First-principles data

According to r2SCAN+rVV10, Si(111), with one H on each top Si atom, after adsorbing 2.6 HCl per nm² (1.15 nm² cell) (remark: a rebuilt layer, which a real surface needn't reach; this method missed its lab check on level shifts) has a VBM of the upper half of the slab vs. vacuum of -5.33 eV and a LUMO level of the upper half of the slab relative to vacuum of -3.94 eV.

According to HSE06//r2SCAN+rVV10, the previously adsorbate-free (110) face of rutile-structure GeO2 loaded with 1.9 HBr per square nanometer (surface unit cell of 1.07 nm²) (remark: sensitive to the slab's thickness) has a VBM of the upper half of the slab vs. vacuum of -8.47 eV and a LUMO level of the upper half of the slab relative to vacuum of -4.74 eV.

According to HSE06//r2SCAN+rVV10, a restructured amorphous Si3N4 surface with F and NH, at a HF coverage of 0.9 nm⁻² (surface unit cell of 1.16 nm²) (remark: a rebuilt layer, which a real surface needn't reach; one patch of a glass that a learned potential made) has a VBM of the upper half of the slab vs. vacuum of -7.16 eV and a LUMO level of the upper half of the slab relative to vacuum of -1.84 eV.